Simulation summary

[r2SCAN meta-GGA] ordered Zr0.8Ti0.2N (C2/m): mean distance from the N site to its first shell of neighbours = 2.226 Å
[r2SCAN meta-GGA] BiNb2N6 (C2/m): mean distance from the N site to its first shell of neighbours = 2.070 Å